DFT results

Zn2CdHgSe4 (I-42m); SevenNet-0+D3(BJ) (machine-learned potential); average volume per atom 25.8 Å³/atom
WP2 (C2/m), S substituting for P (8-fold site), 1 in 24; PET-MAD-S 1.6 (machine-learned potential); substitution energy 0.45 eV
Pb3Sn3SeTe5 (P2/m); r2SCAN; E_f -0.40 eV atom⁻¹
orthorhombic MoTiV2S8 (Pmm2, No. 25), P_{S} (next to 2 Mo and 1 V), P doping level: 12.5%; r2SCAN+D3(BJ); density of electronic states g(E) within roughly 0.4 eV on either side of the Fermi level 0.323 states/eV per atom; spin polarisation near the Fermi level 5.33 %; cell spin magnetic moment 1.893 μB; largest atomic spin magnetic moment 1.366 μB
Au2Ni, (001)-cut slab, approximately 13 Å thick, with Ag on the outermost Au sites; PBEsol; WF 4.27 eV
Co2Pd6Ni (Fmmm), (010) surface, 11.1 Å film; EAM (force field); surface energy γ 1.60 J m-2
orthorhombic V2TaSi6 (C222, No. 21), Nb_{Ta}, 1 out of 4; PBEsol; substitution energy -0.21 eV
cubic Zr3HfN (Pm-3m, No. 221); HSE06; theoretical band gap E_g 0.00 eV